Computed values

formula  space group  method  DOS near EF (about ±0.4 eV) [states/eV per atom]
RuZrMo4N6  P3m1  DFT-LDA  0.553